Simulation summary

## (101̄4) surface of FeCl₂, reaction Fe(hfac)* + Cl* → Fe vacancy + FeCl(hfac)(g) at a top Fe atom (originally bonded to 5 Cl), 1.50 nm² cell
RPBE//r2SCAN+rVV10 results
remark: not checked against measurements; includes a rearrangement of the surface; its electronic state is in doubt; the vacancy's form may be peculiar to r2SCAN+rVV10
desorption energy of the etch product: -0.85 eV

## F-terminated m-HfO₂(1̄11) (18.3 F nm⁻²), reaction Hf(acac)2* + 2 F* → Hf vacancy + HfF2(acac)2(g) at a top Hf atom (originally bonded to 6 F; already out on the surface, 6.3 Å from its lattice site), in a rebuilt form of the surface, 1.31 nm² cell
rev-vdW-DF2//r2SCAN+rVV10 results
remark: not checked against measurements; the surface has many rebuilt forms, and lower ones may exist; the surface is metastable, as it has a lower form
desorption energy of the etch product: 3.01 eV

## (101̄0) surface of LaCl₃, reaction La(NMe2)* + 2 Cl* → La vacancy + LaCl2(NMe2)(g) at a top La atom (originally bonded to 8 Cl), 1.96 nm² cell
HSE06-D3(BJ)//r2SCAN+rVV10 results
remark: not checked against measurements
desorption energy of the etch product: 4.84 eV

## fluorinated bixbyite Y2O3(111), with 3.1 F per nm², reaction Y(CO)* + 3 F* → Y vacancy + YF3(CO)(g) at a top Y atom (originally bonded to 3 O and 3 F), 1.94 nm² cell
rev-vdW-DF2//r2SCAN+rVV10 results
remark: not checked against measurements; a state may be metastable
desorption energy of the etch product: 7.50 eV

## Cl-terminated (1̄11) surface of monoclinic HfO₂ with 9.2 Cl atoms per nm², reaction Hf(NH2)4* → Hf vacancy + Hf(NH2)4(g) at a top Hf atom (originally bonded to 4 O and 3 Cl), 1.31 nm² cell
HSE06-D3(BJ)//r2SCAN+rVV10 results
remark: not checked against measurements; includes the strain of a crowded layer; may include a rearrangement of the surface
desorption energy of the etch product: 4.74 eV

## GaF₃ (011̄2) facet at its site of sixfold coordination, reaction Ga(Me2amd)2* + F* → Ga vacancy + GaF(Me2amd)2(g) (Me2amd = N,N'-dimethylacetamidinate) at a top Ga atom (originally bonded to 6 F), 2.01 nm² cell
ωB97M-V//r2SCAN+rVV10 results
remark: not checked against measurements; a state may be metastable
desorption energy of the etch product: 5.25 eV

## (110) surface of MgF₂, reaction Mg(tfac)* + F* → Mg vacancy + MgF(tfac)(g) (tfac = trifluoroacetylacetonate) at a top Mg atom (originally bonded to 5 F), 1.58 nm² cell
rev-vdW-DF2//r2SCAN+rVV10 results
remark: not checked against measurements
desorption energy of the etch product: 5.04 eV

## (001) surface of SnF₄, reaction Sn(NMe2)3* + F* → Sn vacancy + SnF(NMe2)3(g) at a top Sn atom (originally bonded to 6 F), 1.65 nm² cell
ωB97M-V//r2SCAN+rVV10 results
remark: not checked against measurements; a state may be metastable
desorption energy of the etch product: 4.33 eV

## surface-fluorinated α-Al₂O₃(0001), 10.2 F nm⁻², reaction Al(NH2)* + 2 F* → Al vacancy + AlF2(NH2)(g) at a top Al atom (originally bonded to 3 F and 3 O), in a rebuilt form of the surface, 1.37 nm² cell
HSE06-D3(BJ)//r2SCAN+rVV10 results
remark: not checked against measurements; the surface has many rebuilt forms, and lower ones may exist
desorption energy of the etch product: 5.46 eV

## α-AlF3(01-12) at its sixfold site, reaction AlCl* + 2 F* → Al vacancy + AlF2Cl(g) at a top Al atom (originally bonded to 6 F), 1.92 nm² cell
rev-vdW-DF2//r2SCAN+rVV10 results
remark: not checked against measurements
desorption energy of the etch product: 4.70 eV

## pristine CuO(111) surface, reaction CuCl2(TMEDA)* + 2 H* (on O) → Cu vacancy holding 2 H + CuCl2(TMEDA)(g) (TMEDA = tetramethylethylenediamine) at a top Cu atom (originally bonded to 3 O), 1.39 nm² cell
rev-vdW-DF2//r2SCAN+rVV10 results
remark: not checked against measurements; a state may be metastable; another spin state is close in energy; its electronic state is in doubt; r2SCAN+rVV10 distorts this crystal's cell
desorption energy of the etch product: 2.52 eV

## (100) surface of LiF, reaction Li(DME)* + F* → Li vacancy + LiF(DME)(g) (DME = 1,2-dimethoxyethane) at a top Li atom (originally bonded to 5 F), 1.18 nm² cell
rev-vdW-DF2//r2SCAN+rVV10 results
remark: not checked against measurements
desorption energy of the etch product: 3.20 eV

## α-PdCl2(110), reaction Pd(CH3CN)2* + 2 Cl* → Pd vacancy + PdCl2(CH3CN)2(g) at a top Pd atom (originally bonded to 4 Cl), 1.55 nm² cell
r2SCAN+rVV10 results
remark: not checked against measurements; a state may be metastable
desorption energy of the etch product: 3.20 eV

## FeF₃(011̄2) at its fivefold site, reaction Fe(CH3)* + 2 F* → Fe vacancy + FeF2(CH3)(g) at a top Fe atom (originally bonded to 5 F), 1.33 nm² cell
rev-vdW-DF2//r2SCAN+rVV10 results
remark: not checked against measurements; its electronic state is in doubt
desorption energy of the etch product: 3.63 eV

## (011̄2) surface of InF₃, reaction In(acnac)2* + F* → In vacancy + InF(acnac)2(g) (acnac = 4-iminopent-2-en-2-olate) at a top In atom (originally bonded to 6 F), 1.17 nm² cell
RPBE//r2SCAN+rVV10 results
remark: not checked against measurements; a state may be metastable; crowded by its periodic images
desorption energy of the etch product: 1.39 eV

## ScF3(100) at its fivefold site, reaction Sc(OiPr)3* → Sc vacancy + Sc(OiPr)3(g) at a top Sc atom (originally bonded to 5 F), 1.62 nm² cell
r2SCAN+rVV10 results
remark: not checked against measurements; a state may be metastable; includes a rearrangement of the surface; the vacancy's form may be peculiar to r2SCAN+rVV10
desorption energy of the etch product: 5.60 eV